Relaxed structures from a DFT study of Cu(iPr-amd) adsorbed on Al-terminated θ-CuAl2(001) precovered with 5.5 C2H5 per nm²

They can include metastable forms and reference structures, such as a clean host or a free molecule. Learned potentials proposed many of the starting structures, and made any amorphous part.

A slab (Al80C28Cu31H67N2), relaxed in rev-vdW-DF2 with the first 60 atoms held:
208
Lattice="13.5152 0 0 0 13.5152 0 0 0 30" pbc="T T F"
Al 2.275 0.068 6
Al 5.474 0.428 6
Al 13.447 2.275 6
Al 3.131 2.635 6
Al 7.681 2.771 6
Al 10.88 3.131 6
Al 5.338 4.978 6
Al 8.537 5.338 6
Al 13.087 5.474 6
Al 2.771 5.834 6
Al 10.744 7.681 6
Al 0.428 8.041 6
Al 4.978 8.177 6
Al 8.177 8.537 6
Al 2.635 10.384 6
Al 5.834 10.744 6
Al 10.384 10.88 6
Al 0.068 11.24 6
Al 8.041 13.087 6
Al 11.24 13.447 6
Cu 0 0 7.218
Cu 9.461 1.352 7.218
Cu 5.406 2.703 7.218
Cu 1.352 4.055 7.218
Cu 10.812 5.406 7.218
Cu 6.758 6.758 7.218
Cu 2.703 8.109 7.218
Cu 12.164 9.461 7.218
Cu 8.109 10.812 7.218
Cu 4.055 12.164 7.218
Al 3.987 0.924 8.435
Al 7.186 1.284 8.435
Al 11.736 1.419 8.435
Al 1.419 1.779 8.435
Al 9.393 3.627 8.435
Al 12.591 3.987 8.435
Al 3.627 4.122 8.435
Al 6.826 4.482 8.435
Al 1.284 6.33 8.435
Al 4.482 6.69 8.435
Al 9.033 6.826 8.435
Al 12.232 7.186 8.435
Al 6.69 9.033 8.435
Al 9.889 9.393 8.435
Al 0.924 9.529 8.435
Al 4.122 9.889 8.435
Al 12.096 11.736 8.435
Al 1.779 12.096 8.435
Al 6.33 12.232 8.435
Al 9.529 12.591 8.435
Cu 0 0 9.653
Cu 9.461 1.352 9.653
Cu 5.406 2.703 9.653
Cu 1.352 4.055 9.653
Cu 10.812 5.406 9.653
Cu 6.758 6.758 9.653
Cu 2.703 8.109 9.653
Cu 12.164 9.461 9.653
Cu 8.109 10.812 9.653
Cu 4.055 12.164 9.653
Al 13.364 2.272 10.739
Al 2.809 5.8 10.736
Al 10.384 10.952 10.749
Al 2.266 0.042 10.845
Al 5.543 0.387 10.807
Al 10.81 3.132 10.828
Al 5.39 4.975 10.847
Al 8.504 5.286 10.834
Al 13.066 5.487 10.825
Al 0.402 8.012 10.791
Al 2.641 10.388 10.792
Al 0.092 11.246 10.805
Al 11.252 13.495 10.85
Al 3.14 2.642 10.858
Al 7.693 2.769 10.896
Al 10.742 7.664 10.851
Al 4.984 8.25 10.87
Al 8.123 8.561 10.87
Al 8.107 13.056 10.908
Al 5.827 10.771 11.009
Cu 1.359 4.055 12.093
Cu 10.819 5.365 12.148
Cu 2.661 8.128 12.056
Cu 12.174 9.44 12.1
Cu 4.02 12.132 12.148
Cu 13.505 13.47 12.125
Cu 9.52 1.321 12.18
Cu 5.396 2.767 12.186
Cu 6.712 6.801 12.199
Cu 8.059 10.841 12.212
Al 4.237 6.506 12.944
Al 3.941 0.935 13.01
Al 7.145 1.152 12.993
Al 1.417 1.752 12.987
Al 12.601 3.735 12.968
Al 1.159 6.369 12.972
Al 9.092 6.842 13.009
Al 9.956 9.418 13.029
Al 0.903 9.716 12.985
Al 11.836 11.771 12.967
Al 12.093 7.237 13.421
Al 3.575 10.016 13.392
Al 9.967 3.391 13.461
Al 6.178 12.195 13.511
Al 1.827 12.368 13.501
Al 11.774 1.095 13.559
Al 3.392 3.89 13.572
Al 6.127 4.724 13.556
Al 7.359 8.861 13.631
Al 9.237 12.686 13.557
H 4.709 8.492 15.034
C 3.979 9.298 15.222
H 8.323 3.097 15.391
C 9.404 3.315 15.376
C 12.001 7.202 15.432
H 2.234 7.98 15.376
H 5.29 1.032 15.526
C 2.954 3.663 15.535
C 6.363 4.774 15.548
H 4.583 12.133 15.512
C 1.787 12.343 15.512
C 5.656 12.377 15.476
C 12.132 0.981 15.592
H 0.177 2.513 15.604
H 1.011 4.678 15.557
C 7.385 9.094 15.637
C 9.133 12.513 15.565
H 12.803 0.086 15.665
H 2.539 2.655 15.682
H 12.605 6.324 15.731
H 10.969 6.98 15.741
H 9.937 10.481 15.673
H 9.878 2.398 15.763
H 7.429 4.918 15.756
H 9.389 5.457 15.835
H 0.021 8.714 15.833
H 4.499 10.045 15.84
H 7.675 10.148 15.77
H 2.445 11.5 15.789
H 0.764 11.997 15.765
H 8.101 12.246 15.825
H 5.863 6.874 15.864
H 11.884 9.336 15.909
H 6.923 0.579 16.032
H 11.117 0.78 16.01
H 12.091 3.116 16.042
H 6.102 3.78 15.952
H 2.364 5.735 15.984
C 2.79 8.714 15.985
H 11.145 11.726 15.994
H 9.302 13.499 16.031
C 5.869 0.26 16.068
H 3.171 0.416 16.09
H 1.473 0.893 16.149
H 3.897 3.675 16.107
C 1.979 4.707 16.087
H 4.49 5.788 16.103
H 9.388 8.326 16.094
C 12.508 8.458 16.136
H 6.373 9.008 16.053
H 6.16 11.621 16.099
C 12.77 2.26 16.153
C 5.574 5.885 16.248
C 10.08 11.469 16.15
C 2.161 0.057 16.333
C 9.74 4.508 16.269
H 8.098 7.129 16.299
H 2.074 9.492 16.291
H 10.825 4.626 16.408
C 8.344 8.195 16.418
H 3.117 8.192 16.902
H 5.548 0.311 17.124
H 13.047 2.199 17.222
H 1.764 4.55 17.16
H 12.517 8.336 17.233
H 9.935 11.328 17.236
H 9.287 4.421 17.272
H 5.763 5.894 17.336
H 2.139 13.371 17.419
H 8.31 8.416 17.499
Cu 12.06 13.439 17.499
H 8.806 1.713 17.681
H 1.016 11.329 17.932
H 13.285 10.133 18.353
H 8.053 0.37 18.573
C 8.504 1.368 18.682
H 10.736 3.05 18.799
C 0.562 10.773 18.765
N 10.691 0.377 19.083
H 7.739 2.06 19.066
H 1.335 10.131 19.215
N 12.449 12.531 19.177
C 9.717 1.313 19.611
H 1.513 13.269 19.605
C 10.352 2.702 19.771
C 13.5 11.739 19.795
C 11.471 13.148 19.859
H 9.621 3.438 20.14
C 1.081 12.633 20.392
H 11.197 2.669 20.475
H 9.361 0.986 20.609
H 13.069 11.128 20.613
H 1.889 12.03 20.835
H 0.675 13.293 21.173
C 11.27 13.007 21.347
H 10.215 12.799 21.575
H 11.879 12.203 21.772
H 11.536 0.428 21.862

A slab (Al80C28Cu31H67N2), relaxed in rev-vdW-DF2 with the first 60 atoms held:
208
Lattice="13.5152 0 0 0 13.5152 0 0 0 30" pbc="T T F"
Al 2.275 0.068 6
Al 5.474 0.428 6
Al 13.447 2.275 6
Al 3.131 2.635 6
Al 7.681 2.771 6
Al 10.88 3.131 6
Al 5.338 4.978 6
Al 8.537 5.338 6
Al 13.087 5.474 6
Al 2.771 5.834 6
Al 10.744 7.681 6
Al 0.428 8.041 6
Al 4.978 8.177 6
Al 8.177 8.537 6
Al 2.635 10.384 6
Al 5.834 10.744 6
Al 10.384 10.88 6
Al 0.068 11.24 6
Al 8.041 13.087 6
Al 11.24 13.447 6
Cu 0 0 7.218
Cu 9.461 1.352 7.218
Cu 5.406 2.703 7.218
Cu 1.352 4.055 7.218
Cu 10.812 5.406 7.218
Cu 6.758 6.758 7.218
Cu 2.703 8.109 7.218
Cu 12.164 9.461 7.218
Cu 8.109 10.812 7.218
Cu 4.055 12.164 7.218
Al 3.987 0.924 8.435
Al 7.186 1.284 8.435
Al 11.736 1.419 8.435
Al 1.419 1.779 8.435
Al 9.393 3.627 8.435
Al 12.591 3.987 8.435
Al 3.627 4.122 8.435
Al 6.826 4.482 8.435
Al 1.284 6.33 8.435
Al 4.482 6.69 8.435
Al 9.033 6.826 8.435
Al 12.232 7.186 8.435
Al 6.69 9.033 8.435
Al 9.889 9.393 8.435
Al 0.924 9.529 8.435
Al 4.122 9.889 8.435
Al 12.096 11.736 8.435
Al 1.779 12.096 8.435
Al 6.33 12.232 8.435
Al 9.529 12.591 8.435
Cu 0 0 9.653
Cu 9.461 1.352 9.653
Cu 5.406 2.703 9.653
Cu 1.352 4.055 9.653
Cu 10.812 5.406 9.653
Cu 6.758 6.758 9.653
Cu 2.703 8.109 9.653
Cu 12.164 9.461 9.653
Cu 8.109 10.812 9.653
Cu 4.055 12.164 9.653
Al 7.949 13.086 10.709
Al 5.402 0.407 10.8
Al 13.453 2.28 10.833
Al 3.094 2.547 10.814
Al 7.66 2.814 10.829
Al 10.903 3.121 10.776
Al 5.354 4.946 10.848
Al 8.512 5.365 10.806
Al 13.113 5.491 10.77
Al 10.717 7.725 10.844
Al 4.968 8.212 10.813
Al 10.388 10.872 10.778
Al 0.166 11.22 10.819
Al 11.237 13.47 10.835
Al 2.284 0.043 10.906
Al 2.743 5.818 10.861
Al 0.436 8.065 10.85
Al 8.192 8.508 10.877
Al 5.837 10.76 10.851
Al 2.683 10.341 11.01
Cu 9.454 1.384 12.094
Cu 5.385 2.625 12.087
Cu 1.314 4.006 12.133
Cu 10.691 5.48 12.066
Cu 12.193 9.43 12.115
Cu 8.108 10.773 12.09
Cu 13.475 0.082 12.15
Cu 6.788 6.673 12.2
Cu 2.645 8.076 12.181
Cu 4.079 12.081 12.194
Al 7.179 0.993 12.911
Al 12.026 11.777 12.937
Al 9.222 3.656 13.023
Al 12.42 3.865 13.001
Al 3.625 4.109 12.987
Al 4.47 6.609 13.02
Al 12.37 6.984 12.994
Al 6.504 9.036 12.958
Al 9.495 12.603 12.976
Al 1.731 12.097 13.102
Al 4.609 0.617 13.425
Al 10.076 9.911 13.38
Al 11.503 1.239 13.526
Al 0.879 1.943 13.513
Al 1.538 6.124 13.494
Al 4.016 9.847 13.512
Al 6.34 11.881 13.503
Al 0.698 8.912 13.584
Al 6.383 4.316 13.657
Al 8.549 6.189 13.815
Cu 10.839 5.355 14.43
H 2.878 1.168 15.141
H 6.718 2.424 15.132
C 1.524 11.989 15.085
C 3.975 1.175 15.215
H 4.244 2.244 15.27
H 7.048 8.097 15.302
H 3.874 8.216 15.3
H 10.65 8.383 15.308
C 9.995 9.27 15.259
H 12.681 9.748 15.327
H 12.871 11.74 15.276
H 8.929 1.59 15.355
H 0.965 3.44 15.429
H 8.977 8.892 15.394
H 2.44 9.17 15.409
C 3.535 9.267 15.385
H 1.853 11.009 15.438
H 2.299 12.697 15.424
H 13.427 13.401 15.445
C 11.004 0.921 15.482
H 13.188 2.293 15.545
C 0.767 2.359 15.488
C 6.7 3.472 15.503
C 1.653 6.025 15.503
H 12.93 8.039 15.485
C 13.473 9.004 15.492
C 6.756 11.646 15.463
H 8.689 12.669 15.515
H 5.557 6.151 15.631
H 7.196 10.639 15.559
H 10.758 13.368 15.613
H 7.757 3.712 15.711
H 2.827 4.174 15.741
N 8.279 6.507 15.723
C 0.177 12.365 15.677
H 10.051 2.864 15.831
H 0.632 5.737 15.802
H 1.768 7.069 15.831
H 7.322 0.196 15.905
C 9.836 1.789 15.944
H 12.679 4.444 16.042
H 5.821 11.641 16.036
C 7.71 12.689 16.029
H 11.877 1.09 16.132
C 2.69 5.162 16.214
H 3.672 5.646 16.207
C 7.211 7.445 16.188
H 11.196 10.896 16.165
N 10.315 5.518 16.313
C 10.329 10.256 16.387
C 4.413 0.45 16.486
C 5.862 6.802 16.464
H 4.114 12.907 16.473
H 5.501 0.478 16.62
C 9.106 5.96 16.645
H 5.109 7.586 16.596
H 9.485 10.927 16.59
H 4.832 3.561 16.695
C 4.011 9.859 16.708
H 1.505 0.732 16.803
C 1.349 1.819 16.795
C 5.921 3.497 16.822
H 5.106 9.879 16.786
H 3.658 10.892 16.845
H 0.139 12.244 16.775
C 0.547 9.206 16.889
H 9.574 1.615 17.006
H 2.314 2.287 17.028
H 11.844 3.183 16.972
C 12.272 4.191 17.032
H 1.108 10.143 16.994
H 12.557 6.902 17.106
H 7.92 12.547 17.106
H 1.22 8.388 17.186
H 7.221 9.393 17.166
H 2.425 4.972 17.271
H 10.563 9.731 17.331
H 3.963 0.901 17.386
H 6.126 2.587 17.41
H 6.222 4.343 17.448
C 11.237 5.215 17.434
H 5.858 6.2 17.38
C 7.6 8.38 17.357
H 8.685 8.459 17.49
H 0.67 2.047 17.636
H 13.25 9.238 17.637
H 3.632 9.278 17.568
H 13.105 4.172 17.75
C 11.905 6.512 17.9
C 8.619 5.769 18.069
H 11.167 7.292 18.14
H 7.571 6.032 18.181
H 8.719 4.704 18.328
H 10.674 4.789 18.278
H 7.158 8.05 18.308
H 9.199 6.348 18.801
H 12.524 6.33 18.792

A slab (Al80C28Cu31H67N2), relaxed in rev-vdW-DF2 with the first 60 atoms held:
208
Lattice="13.5152 0 0 0 13.5152 0 0 0 30" pbc="T T F"
Al 2.275 0.068 6
Al 5.474 0.428 6
Al 13.447 2.275 6
Al 3.131 2.635 6
Al 7.681 2.771 6
Al 10.88 3.131 6
Al 5.338 4.978 6
Al 8.537 5.338 6
Al 13.087 5.474 6
Al 2.771 5.834 6
Al 10.744 7.681 6
Al 0.428 8.041 6
Al 4.978 8.177 6
Al 8.177 8.537 6
Al 2.635 10.384 6
Al 5.834 10.744 6
Al 10.384 10.88 6
Al 0.068 11.24 6
Al 8.041 13.087 6
Al 11.24 13.447 6
Cu 0 0 7.218
Cu 9.461 1.352 7.218
Cu 5.406 2.703 7.218
Cu 1.352 4.055 7.218
Cu 10.812 5.406 7.218
Cu 6.758 6.758 7.218
Cu 2.703 8.109 7.218
Cu 12.164 9.461 7.218
Cu 8.109 10.812 7.218
Cu 4.055 12.164 7.218
Al 3.987 0.924 8.435
Al 7.186 1.284 8.435
Al 11.736 1.419 8.435
Al 1.419 1.779 8.435
Al 9.393 3.627 8.435
Al 12.591 3.987 8.435
Al 3.627 4.122 8.435
Al 6.826 4.482 8.435
Al 1.284 6.33 8.435
Al 4.482 6.69 8.435
Al 9.033 6.826 8.435
Al 12.232 7.186 8.435
Al 6.69 9.033 8.435
Al 9.889 9.393 8.435
Al 0.924 9.529 8.435
Al 4.122 9.889 8.435
Al 12.096 11.736 8.435
Al 1.779 12.096 8.435
Al 6.33 12.232 8.435
Al 9.529 12.591 8.435
Cu 0 0 9.653
Cu 9.461 1.352 9.653
Cu 5.406 2.703 9.653
Cu 1.352 4.055 9.653
Cu 10.812 5.406 9.653
Cu 6.758 6.758 9.653
Cu 2.703 8.109 9.653
Cu 12.164 9.461 9.653
Cu 8.109 10.812 9.653
Cu 4.055 12.164 9.653
Al 2.81 5.798 10.735
Al 10.386 10.96 10.736
Al 2.264 0.035 10.848
Al 5.542 0.385 10.806
Al 13.362 2.271 10.752
Al 10.811 3.138 10.837
Al 5.391 4.975 10.845
Al 8.506 5.293 10.844
Al 13.067 5.477 10.818
Al 10.742 7.669 10.849
Al 0.399 8.004 10.793
Al 2.644 10.384 10.791
Al 0.094 11.248 10.797
Al 3.141 2.636 10.861
Al 7.693 2.776 10.896
Al 4.983 8.247 10.874
Al 8.123 8.565 10.871
Al 8.11 13.059 10.91
Al 11.252 13.505 10.863
Al 5.825 10.772 11.012
Cu 1.368 4.045 12.098
Cu 2.658 8.118 12.059
Cu 12.177 9.444 12.09
Cu 13.506 13.465 12.127
Cu 9.509 1.334 12.179
Cu 5.393 2.761 12.183
Cu 10.826 5.384 12.153
Cu 6.718 6.807 12.202
Cu 8.056 10.85 12.214
Cu 4.013 12.123 12.156
Al 4.237 6.492 12.946
Al 3.944 0.924 13.015
Al 7.14 1.153 12.993
Al 1.418 1.743 12.995
Al 12.608 3.766 12.982
Al 1.152 6.354 12.974
Al 9.104 6.859 13.016
Al 9.965 9.447 13.032
Al 0.905 9.73 12.968
Al 11.827 11.767 12.966
Al 12.09 7.259 13.436
Al 3.562 10.009 13.403
Al 11.744 1.108 13.539
Al 9.966 3.408 13.47
Al 6.145 4.715 13.544
Al 6.174 12.197 13.514
Al 1.827 12.388 13.544
Al 3.404 3.873 13.58
Al 7.371 8.872 13.635
Al 9.239 12.684 13.571
H 4.745 8.483 15.004
C 3.999 9.268 15.218
C 9.498 3.338 15.411
H 2.266 7.929 15.374
C 12.143 0.939 15.52
H 5.184 1.006 15.528
H 0.241 2.429 15.506
H 8.421 3.122 15.502
C 3.007 3.607 15.548
C 6.435 4.775 15.529
C 12.089 7.36 15.451
H 4.584 12.09 15.524
C 5.648 12.371 15.478
H 12.775 0.042 15.627
H 1.05 4.597 15.636
H 0.023 8.996 15.626
C 7.416 9.118 15.64
C 1.749 12.265 15.558
C 9.128 12.63 15.586
H 2.61 2.59 15.69
H 7.506 4.94 15.704
H 10.004 2.424 15.766
H 12.766 6.55 15.783
H 5.897 6.865 15.848
H 11.092 7.098 15.835
H 11.855 9.514 15.755
H 4.513 10.014 15.841
H 7.704 10.175 15.762
H 2.395 11.403 15.798
H 0.719 11.915 15.767
H 9.273 0.146 15.948
H 6.204 3.778 15.945
H 9.463 5.475 15.907
H 9.935 10.63 15.939
H 8.103 12.357 15.869
H 6.852 0.635 15.982
H 2.401 5.664 16.043
C 2.837 8.643 15.992
C 12.55 8.702 16.019
H 11.158 11.906 16.03
C 5.815 0.266 16.056
H 11.224 0.738 16.092
C 12.864 2.155 16.099
H 12.219 3.047 16.118
H 3.964 3.626 16.095
C 2.031 4.63 16.14
H 4.556 5.75 16.128
H 9.43 8.367 16.079
H 6.409 9.028 16.068
H 6.183 11.638 16.104
C 5.641 5.872 16.244
H 3.15 0.252 16.302
H 1.47 0.794 16.282
C 9.907 4.534 16.269
H 10.997 4.691 16.257
H 8.154 7.16 16.301
C 10.107 11.67 16.263
C 8.391 8.228 16.415
H 2.127 9.401 16.353
C 2.114 13.439 16.462
H 3.2 8.087 16.876
H 5.528 0.311 17.122
H 13.217 1.978 17.128
H 12.636 8.683 17.12
H 1.847 4.454 17.216
H 9.61 4.408 17.327
H 5.857 5.891 17.327
H 10.006 11.68 17.364
H 8.367 8.451 17.497
H 2.017 13.178 17.532
H 8.449 1.855 17.753
H 12.851 5.248 18.171
H 8.244 0.218 18.437
H 11.775 6.629 18.475
H 10.577 1.008 18.721
C 8.453 1.269 18.684
C 12.64 6.072 18.87
H 13.513 6.745 18.88
H 13.229 3.135 19.116
H 7.643 1.646 19.33
C 9.795 1.406 19.402
H 12.405 1.595 19.463
N 10.039 2.814 19.657
C 12.54 2.627 19.804
C 11.23 3.368 19.894
Cu 9.202 4.577 20.098
N 11.173 4.658 20.251
C 12.32 5.546 20.275
H 9.61 13.036 20.494
C 9.809 0.584 20.697
H 13.206 4.998 20.656
H 13.022 2.606 20.793
H 11.151 7.257 20.896
H 10.778 0.663 21.209
C 12.038 6.699 21.237
H 12.889 7.394 21.28
H 9.032 0.959 21.382
H 11.836 6.323 22.249

A slab (Al80C28Cu31H67N2), relaxed in rev-vdW-DF2 with the first 60 atoms held:
208
Lattice="13.5152 0 0 0 13.5152 0 0 0 30" pbc="T T F"
Al 2.275 0.068 6
Al 5.474 0.428 6
Al 13.447 2.275 6
Al 3.131 2.635 6
Al 7.681 2.771 6
Al 10.88 3.131 6
Al 5.338 4.978 6
Al 8.537 5.338 6
Al 13.087 5.474 6
Al 2.771 5.834 6
Al 10.744 7.681 6
Al 0.428 8.041 6
Al 4.978 8.177 6
Al 8.177 8.537 6
Al 2.635 10.384 6
Al 5.834 10.744 6
Al 10.384 10.88 6
Al 0.068 11.24 6
Al 8.041 13.087 6
Al 11.24 13.447 6
Cu 0 0 7.218
Cu 9.461 1.352 7.218
Cu 5.406 2.703 7.218
Cu 1.352 4.055 7.218
Cu 10.812 5.406 7.218
Cu 6.758 6.758 7.218
Cu 2.703 8.109 7.218
Cu 12.164 9.461 7.218
Cu 8.109 10.812 7.218
Cu 4.055 12.164 7.218
Al 3.987 0.924 8.435
Al 7.186 1.284 8.435
Al 11.736 1.419 8.435
Al 1.419 1.779 8.435
Al 9.393 3.627 8.435
Al 12.591 3.987 8.435
Al 3.627 4.122 8.435
Al 6.826 4.482 8.435
Al 1.284 6.33 8.435
Al 4.482 6.69 8.435
Al 9.033 6.826 8.435
Al 12.232 7.186 8.435
Al 6.69 9.033 8.435
Al 9.889 9.393 8.435
Al 0.924 9.529 8.435
Al 4.122 9.889 8.435
Al 12.096 11.736 8.435
Al 1.779 12.096 8.435
Al 6.33 12.232 8.435
Al 9.529 12.591 8.435
Cu 0 0 9.653
Cu 9.461 1.352 9.653
Cu 5.406 2.703 9.653
Cu 1.352 4.055 9.653
Cu 10.812 5.406 9.653
Cu 6.758 6.758 9.653
Cu 2.703 8.109 9.653
Cu 12.164 9.461 9.653
Cu 8.109 10.812 9.653
Cu 4.055 12.164 9.653
Al 2.809 5.799 10.738
Al 10.387 10.96 10.735
Al 2.264 0.033 10.85
Al 5.541 0.386 10.802
Al 13.364 2.27 10.751
Al 10.812 3.137 10.835
Al 5.392 4.976 10.846
Al 8.506 5.29 10.842
Al 13.066 5.476 10.816
Al 0.4 8.004 10.789
Al 2.644 10.384 10.791
Al 0.094 11.246 10.799
Al 3.138 2.634 10.859
Al 7.692 2.774 10.895
Al 10.747 7.667 10.851
Al 4.984 8.248 10.871
Al 8.129 8.564 10.866
Al 8.109 13.06 10.907
Al 11.253 13.506 10.861
Al 5.825 10.772 11.015
Cu 1.366 4.047 12.096
Cu 2.656 8.118 12.059
Cu 12.177 9.446 12.095
Cu 13.506 13.465 12.128
Cu 9.512 1.331 12.179
Cu 5.394 2.764 12.183
Cu 10.827 5.382 12.156
Cu 6.719 6.807 12.201
Cu 8.055 10.853 12.215
Cu 4.014 12.125 12.156
Al 4.24 6.5 12.946
Al 3.946 0.926 13.015
Al 7.137 1.152 12.992
Al 1.418 1.745 12.999
Al 12.606 3.759 12.98
Al 1.141 6.36 12.97
Al 9.103 6.86 13.012
Al 9.961 9.445 13.029
Al 0.903 9.724 12.972
Al 11.821 11.771 12.964
Al 3.556 10.016 13.402
Al 11.751 1.102 13.55
Al 9.965 3.402 13.469
Al 6.136 4.722 13.548
Al 12.082 7.263 13.453
Al 6.169 12.197 13.522
Al 1.82 12.389 13.543
Al 3.404 3.882 13.564
Al 7.364 8.871 13.626
Al 9.229 12.696 13.573
H 4.742 8.481 14.986
C 4.003 9.27 15.211
C 9.482 3.328 15.406
H 2.265 7.938 15.381
C 12.135 0.938 15.535
H 8.403 3.116 15.484
C 3.002 3.616 15.53
C 6.425 4.771 15.532
C 12.08 7.341 15.47
H 4.58 12.096 15.529
C 5.646 12.367 15.487
H 5.212 1.01 15.555
H 0.259 2.397 15.599
H 1.051 4.608 15.637
C 7.407 9.109 15.632
C 1.759 12.264 15.557
C 9.126 12.594 15.588
H 12.772 0.045 15.652
H 2.595 2.602 15.671
H 7.497 4.929 15.704
H 0.033 8.959 15.662
H 9.98 2.413 15.767
H 12.746 6.518 15.793
H 5.874 6.861 15.839
H 11.871 9.493 15.806
H 4.527 10.011 15.832
H 7.697 10.164 15.761
H 9.968 10.593 15.816
H 2.413 11.405 15.787
H 0.733 11.905 15.774
H 6.19 3.772 15.945
H 9.451 5.467 15.892
H 11.079 7.09 15.851
H 8.102 12.306 15.863
H 9.27 0.097 15.989
H 6.867 0.608 16.032
H 2.41 5.682 15.995
C 2.846 8.648 15.996
H 11.16 11.883 16.022
C 5.824 0.255 16.083
H 11.211 0.729 16.093
C 12.835 2.16 16.13
H 12.211 3.064 16.066
H 3.963 3.624 16.072
C 2.04 4.652 16.122
H 9.419 8.36 16.079
C 12.559 8.67 16.055
H 6.399 9.019 16.058
H 6.173 11.624 16.107
H 4.555 5.735 16.176
C 10.111 11.611 16.218
H 3.147 0.277 16.275
H 1.452 0.774 16.322
C 9.881 4.525 16.267
H 10.971 4.675 16.277
C 5.642 5.87 16.256
H 8.145 7.145 16.272
C 8.378 8.213 16.403
H 2.144 9.408 16.367
C 2.125 13.434 16.466
H 3.216 8.089 16.875
H 5.519 0.289 17.144
H 13.096 2.017 17.193
H 1.874 4.502 17.206
H 12.649 8.634 17.155
H 9.553 4.413 17.316
H 5.895 5.908 17.331
H 9.988 11.538 17.314
H 8.342 8.421 17.487
H 2.072 13.152 17.533
H 2.712 2.401 18.231
H 4.219 3.275 18.576
H 1.027 1.712 18.991
C 3.512 2.533 18.968
H 4.047 1.573 19.057
H 4.083 5.605 19.325
H 12.21 1.462 19.825
H 12.765 3.156 19.949
H 5.595 6.235 20.032
C 0.848 1.687 20.084
H 0.373 13.069 20.063
H 5.532 3.734 20.195
C 12.922 2.135 20.325
C 2.971 2.943 20.314
C 4.655 5.707 20.259
H 2.096 13.43 20.352
C 1.069 0.246 20.561
N 1.752 2.607 20.745
C 4.926 4.339 20.899
H 4.064 6.329 20.949
N 3.686 3.648 21.199
H 12.703 2.132 21.405
H 0.905 0.18 21.648
H 6.69 4.995 21.996
C 5.735 4.485 22.186
Cu 2.168 3.532 22.467
H 5.943 3.501 22.628
H 5.165 5.076 22.921
